Calculated properties

Crystal, Functional, Remark, Result
P63/mcm Zr5Al3C(10-10) on Fm-3m HoTe(100), r²SCAN+rVV10, -, work of interfacial separation 1.33 J/m²; d_min (film–substrate) 2.82 angstrom; Φ(Zr₅Al₃C) − Φ(HoTe) 1.35 eV
Ti₂InN(0001) covered by Sn(110), r²SCAN+rVV10, -, work of interfacial separation 3.10 J/m²; d_min (film–substrate) 2.75 angstrom; Φ(Sn) − Φ(Ti₂InN) -0.333 eV
Al₄CO₄(010) covered by IrSi(010), r²SCAN+rVV10, this method failed a lab check: work of separation, work of interfacial separation 1.86 J/m²
Fm-3m Cu(110) on Pnma SrV2O6(001), r²SCAN+rVV10, this method failed a lab check: work of separation, work of interfacial separation 0.942 J/m²
CsCl(110) covered by MgAl₂O₄(110), r²SCAN+rVV10, -, work of interfacial separation 0.564 J/m²; d_min (film–substrate) 2.39 angstrom; interfacial dipole 1.55 eV
Ga(010) on Li3PO4(110) (lithiophosphate structure), r²SCAN+rVV10, this method failed a lab check: a work of adhesion's change between two substrates, work of separation (WoS) 0.320 J/m²; work of adhesion (capped at twice the metal surface energy) 0.316 J/m²; θc 140 deg
Pm-3m ScRh3(100) on Fm-3m SrTe(100), r²SCAN+rVV10, this method failed a lab check: work of separation, work of interfacial separation 1.48 J/m²
2L-CuTe, r²SCAN+rVV10, this method failed a lab check: work of separation, interlayer separation energy 0.336 J/m²